Simulation summary

When TlCu2SeS2 (Cc) is calculated with DFT-HSE06, the computed band gap is 0.00 eV.
When chalcopyrite BeGeAs2 is calculated with GW (G0W0@r2SCAN), the computed band gap is 1.54 eV.
When Ba2MnO3 (C2/c) is calculated with DFT-HSE06, the computed band gap is 3.49 eV.
We ran DFT-HSE06 on BS2 (boron disulfide) (P21/c) and found that its computed band gap is 3.26 eV.
We ran DFT-HSE06 on Tl2CrF6 (P-3m1) and found that its computed band gap is 2.39 eV.
We ran DFT-HSE06 on SrGaWO5 (C2/c) and found that its computed band gap is 1.29 eV.
We ran DFT-HSE06 on CsK2Mo3F12 (R-3m) and found that its computed band gap is 3.47 eV.
We ran DFT-HSE06 on Ce3CrN6 (Cmc21) and found that its computed band gap is 2.36 eV.
When Mg8B5N10I (Imma) is calculated with DFT-HSE06, the computed band gap is 3.93 eV.
We ran DFT-HSE06 on KZn2TlSb2 (P-3m1) and found that its computed band gap is 0.84 eV.
When Sr2Zn4Ga3Si (P-4m2) is calculated with DFT-r2SCAN, the computed band gap is 0.00 eV.
When CaCeAg2Cl8 (P2/m) is calculated with DFT-HSE06, the computed band gap is 1.32 eV.
When Cs2BaTa2O7 (I4/mmm) is calculated with DFT-HSE06, the computed band gap is 3.56 eV.
When RbBiMnF6 (P312) is calculated with DFT-HSE06, the computed band gap is 4.72 eV.
We ran DFT-HSE06 on Rb2SnVI6 (Fm-3m) and found that its computed band gap is 2.99 eV.
We ran DFT-r2SCAN on Ca4MgAu5 (P4/mmm) and found that its computed band gap is 0.00 eV.